{"compound": "Cs2Tm2HfS6", "space_group": "#12", "method": "r²SCAN+rVV10", "effective electron mass in the b direction [m_0]": 0.35, "electron m* at 18° relative to [101] [m_0]": 0.77, "electron m* at 5° relative to [10−1] [m_0]": 1.6}
{"compound": "RbPdPaS3", "space_group": "Cmcm", "method": "r²SCAN+rVV10", "electron m* (∥ a) [m_0]": 3.7}